Calculated properties

DFT-r2SCAN gives cubic HfZr3C in Pm-3m, #221 a theoretical density of 7.842 g cm⁻³, a mean NN distance of 2.499 Å, a unit cell dimension a of 4.615 Å and an average nearest-neighbor distance at the 6-coordinate C site of 2.307 Å.
DFT-r2SCAN predicts that ZrTiS4 in Imma has a theoretical density of 3.396 g cm⁻³, a mean NN distance of 2.465 Å, a unit cell dimension a of 7.004 Å, a b lattice parameter of 7.365 Å, a unit-cell parameter c of 10.14 Å and a mean Ti–neighbor distance (6 nearest neighbors) of 2.446 Å.
DFT-r2SCAN predicts that Ba3Mn2O5 in Immm (remark: not the ground state) has a theoretical density of 6.084 g cm⁻³, a mean NN distance of 2.190 Å, a unit cell dimension a of 3.915 Å, a b lattice parameter of 3.981 Å, a unit-cell parameter c of 21.08 Å and an average nearest-neighbor distance at the 4-coordinate Mn site of 1.970 Å.
DFT-HSE06 gives rhombohedral KCl3 in R-3m, #166 a theoretical density of 1.513 g cm⁻³, a mean NN distance of 2.506 Å, a unit cell dimension a of 5.090 Å, a unit-cell parameter c of 21.35 Å and an average distance from Cl to the nearest atom of 2.272 Å.
DFT-r2SCAN predicts that La3MgN in P4/mmm has a theoretical density of 5.588 g cm⁻³, a mean NN distance of 2.665 Å, a unit cell dimension a of 3.888 Å, a unit-cell parameter c of 8.943 Å and an average nearest-neighbor distance at the 8-coordinate Mg site of 3.459 Å.
DFT-PBEsol predicts that rhombohedral Nb3Mo3Pt2 in R32, #155 has a theoretical density of 12.38 g cm⁻³, a mean NN distance of 2.592 Å, a unit cell dimension a of 7.124 Å, a unit-cell parameter c of 8.763 Å and an average nearest-neighbor distance at the 14-coordinate Nb site of 2.936 Å.
DFT-r2SCAN predicts that tetragonal Ca2AgSn in P4/mmm, #123 has a theoretical density of 4.815 g cm⁻³, a mean NN distance of 3.226 Å, a unit cell dimension a of 3.633 Å, a unit-cell parameter c of 8.016 Å and an average nearest-neighbor distance at the 8-coordinate Ag site of 3.193 Å.
DFT-r2SCAN gives tetragonal Sr3CaNi4C4 in I-42m, #121 a theoretical density of 4.685 g cm⁻³, a mean NN distance of 2.098 Å, a unit cell dimension a of 5.114 Å, a unit-cell parameter c of 15.88 Å, a mean Ca–neighbor distance (4 nearest neighbors) of 2.613 Å and a mean Sr–neighbor distance (4 nearest neighbors) of 2.709 Å.
DFT-r2SCAN gives rhombohedral PdPt2As2 in R-3m, #166 a theoretical density of 12.32 g cm⁻³, a mean NN distance of 2.499 Å, a unit cell dimension a of 3.762 Å, a unit-cell parameter c of 21.33 Å and an average nearest-neighbor distance at the 6-coordinate As site of 2.569 Å.
DFT-r2SCAN predicts that tetragonal Hf4ZnGa in I422, #97 has a theoretical density of 12.09 g cm⁻³, a mean NN distance of 2.759 Å, a unit cell dimension a of 6.787 Å, a unit-cell parameter c of 5.063 Å and an average nearest-neighbor distance at the 10-coordinate Zn site of 2.804 Å.
DFT-HSE06 gives triclinic Ag2CdGeS2TeSe in P1, #1 a theoretical density of 5.341 g cm⁻³, a mean NN distance of 2.422 Å, a unit cell dimension a of 5.857 Å, a b lattice parameter of 5.869 Å, a unit-cell parameter c of 7.304 Å and a mean Te–neighbor distance (4 nearest neighbors) of 2.751 Å.
DFT-HSE06 gives monoclinic HfTiRuPtSb2 in Cc, #9 a theoretical density of 10.63 g cm⁻³, a mean NN distance of 2.648 Å, a unit cell dimension a of 8.792 Å, a b lattice parameter of 8.789 Å, a unit-cell parameter c of 7.585 Å and a β angle of the conventional unit cell of 125.2 °.
DFT-r2SCAN predicts that monoclinic ordered AlP0.5As0.5 in P21/m, #11 has a theoretical density of 2.962 g cm⁻³, a mean NN distance of 2.369 Å, a unit cell dimension a of 6.825 Å, a b lattice parameter of 3.941 Å, a unit-cell parameter c of 7.038 Å and a β angle of the conventional unit cell of 108.8 °.
r²SCAN+D3(BJ) predicts that SbAsP2 in Cm has a theoretical density of 4.256 g cm⁻³, a mean NN distance of 2.420 Å, a unit cell dimension a of 6.195 Å, a b lattice parameter of 10.73 Å, a unit-cell parameter c of 9.109 Å and a β angle of the conventional unit cell of 90.44 °.
In the lab, unstrained C (diamond, Fd-3m) shows a density of 3515 kg/m³ (CVD diamond). DFT-r2SCAN predicts that diamond (C) (-0.5% uniaxial strain parallel to [110]) has a theoretical density of 3.542 g cm⁻³, a mean NN distance of 1.538 Å, a smallest first-neighbour distance of carbon of 1.538 Å, a distance from C to its farthest first-shell neighbor of 1.543 Å and a mean transverse strain ε_trans of 0.029 %.
DFT-r2SCAN gives orthorhombic BaCuInSn2 in Imm2, #44 a theoretical density of 6.891 g cm⁻³, a mean NN distance of 2.844 Å, a unit cell dimension a of 4.783 Å, a b lattice parameter of 4.920 Å, a unit-cell parameter c of 11.33 Å and an average nearest-neighbor distance at the 5-coordinate Cu site of 2.680 Å.
DFT-r2SCAN predicts that orthorhombic IrRu in Pmma, #51 has a theoretical density of 17.50 g cm⁻³, a mean NN distance of 2.672 Å, a mean Ru–neighbor distance (12 nearest neighbors) of 2.699 Å and a mean Ir–neighbor distance (12 nearest neighbors) of 2.701 Å.
DFT-r2SCAN predicts that Tl2Te5 in I4/m has a theoretical density of 6.763 g cm⁻³, a mean NN distance of 2.930 Å, a unit cell dimension a of 8.243 Å, a unit-cell parameter c of 7.566 Å and an average nearest-neighbor distance at the 4-coordinate Tl site of 2.913 Å.
DFT-PBEsol gives cubic ErNbAl4 in F-43m, #216 a theoretical density of 5.851 g cm⁻³, a mean NN distance of 2.791 Å, a unit cell dimension a of 7.476 Å and an average nearest-neighbor distance at the 16-coordinate Er site of 3.134 Å.
DFT-PBEsol gives GdZnAsO in R-3m a theoretical density of 7.498 g cm⁻³, a mean NN distance of 2.342 Å, a unit cell dimension a of 3.950 Å, a unit-cell parameter c of 30.83 Å and an average nearest-neighbor distance at the 4-coordinate Gd site of 2.322 Å.
DFT-r2SCAN gives tetragonal TaAl4 in I4/m, #87 a theoretical density of 6.003 g cm⁻³, a mean NN distance of 2.701 Å, a unit cell dimension a of 6.540 Å, a unit-cell parameter c of 3.737 Å and an average nearest-neighbor distance at the 12-coordinate Ta site of 2.817 Å.
DFT-r2SCAN predicts that CuAgBi in P63mc has a theoretical density of 9.947 g cm⁻³, a mean NN distance of 2.686 Å, a unit cell dimension a of 4.361 Å, a unit-cell parameter c of 7.711 Å and an average nearest-neighbor distance at the 3-coordinate Ag site of 2.656 Å.
DFT-PBEsol gives trigonal CTiV in P-3m1, #164 (SL with (m, n) = (2, 2)) a theoretical density of 5.273 g cm⁻³, a mean NN distance of 2.038 Å, a unit cell dimension a of 2.930 Å, a unit-cell parameter c of 9.387 Å, a mean V–neighbor distance (3 nearest neighbors) of 2.009 Å and a mean Ti–neighbor distance (3 nearest neighbors) of 2.095 Å.
DFT-r2SCAN gives trigonal ordered Si0.5Ge0.5 in P3m1, #156 a theoretical density of 3.914 g cm⁻³, a mean NN distance of 2.394 Å, a unit cell dimension a of 3.924 Å, a unit-cell parameter c of 9.611 Å and an average nearest-neighbor distance at the 4-coordinate Si site of 2.394 Å.